compound  system  theory  remark  result
single layer of MoS2, modified by S→F substitution at 2.9 per nm²  recoil ejection of MoF from the surface, MoF (bridging ligands included) given a 11.29 eV kick normal to and out of the surface, 3 Mo-S, 2 Mo-F and 1 F-Mo bonds to the surface, Mo lying 1.51 Å below the top atom, 1.40 nm² lateral cell, 0 K, one MD run  r2SCAN molecular dynamics  -  polar ejection angle θ of MoF2 at the moment of escape 2 °; tangential translational energy of the MoF2 fragment as it breaks free of the surface 0.00 eV; internal kinetic energy E_kin,int of MoF2 on clearing the surface 0.72 eV; kinetic energy of the substrate when the MoF2 group clears the surface 2.61 eV; largest substrate-atom displacement u_max at the instant the emitted MoF2 gets clear 3.25 Å
α-cristobalite SiO2(101) with a single-silanol density of 4.9 nm⁻², plus 3.7 HF/nm²  recoil ejection of HF from the surface, single trajectory, 1.359 eV kick to the whole HF along the outward normal, not covalently bound, F 0.45 Å below the topmost atom, 1.63 nm² surface cell at 0 K  r2SCAN molecular dynamics  may be off, as the trajectory didn't conserve energy well  polar ejection angle θ of FH(OH2) at the moment of escape 19 °; tangential translational energy of the FH(OH2) fragment as it breaks free of the surface 0.01 eV; internal kinetic energy E_kin,int of FH(OH2) on clearing the surface 0.06 eV; kinetic energy of the substrate when the FH(OH2) group clears the surface 0.15 eV; largest substrate-atom displacement u_max at the instant the emitted FH(OH2) gets clear 3.30 Å
fluorinated (-111) surface of monoclinic ZrO2 with 18.0 fluorine atoms per square nanometer  recoil ejection of ZrF from the surface, ZrF launched outward along the surface normal with 15.45 eV, all its atoms moving at one velocity, 3 Zr-O and 4 Zr-F surface bonds, Zr 1.80 Å below the highest atom, 1.33 nm² cell at 0 K, single run  r2SCAN molecular dynamics  -  polar ejection angle θ of ZrF3 at the moment of escape 16 °; tangential translational energy of the ZrF3 fragment as it breaks free of the surface 0.29 eV; internal kinetic energy E_kin,int of ZrF3 on clearing the surface 0.87 eV; kinetic energy of the substrate when the ZrF3 group clears the surface 2.41 eV; largest substrate-atom displacement u_max at the instant the emitted ZrF3 gets clear 1.58 Å
Br/Al(110) at a coverage of 2.2 atoms/nm²  recoil ejection of Br from the surface, single recoil event of 3.346 eV, outermost Br knocked outward at 0° to the surface normal, 1 Br-Al bond to the substrate, 0.90 nm² supercell at 0 K  r2SCAN molecular dynamics  -  polar ejection angle θ of BrAl at the moment of escape 13 °; tangential translational energy of the BrAl fragment as it breaks free of the surface 0.01 eV; internal kinetic energy E_kin,int of BrAl on clearing the surface 0.69 eV; kinetic energy of the substrate when the BrAl group clears the surface 0.11 eV; largest substrate-atom displacement u_max at the instant the emitted BrAl gets clear 0.19 Å
reconstructed bare monoclinic HfO2(001) with 5.7 nm⁻² of O sites then each taken by 2 Cl  recoil ejection of HfCl2 from the surface, HfCl2 launched outward along the surface normal with 3.963 eV, all its atoms moving at one velocity, 1 Hf-O and 2 Hf-Cl surface bonds, Hf 1.98 Å below the highest atom, 1.06 nm² cell at 0 K, single run  r2SCAN molecular dynamics  may be off, as the trajectory didn't conserve energy well  polar ejection angle θ of HfCl4 at the moment of escape 43 °; tangential translational energy of the HfCl4 fragment as it breaks free of the surface 0.17 eV; internal kinetic energy E_kin,int of HfCl4 on clearing the surface 0.15 eV; kinetic energy of the substrate when the HfCl4 group clears the surface 0.68 eV; largest substrate-atom displacement u_max at the instant the emitted HfCl4 gets clear 0.26 Å